PON [Pca21], (010) surface / r²SCAN / ionization potential: 10.38 eV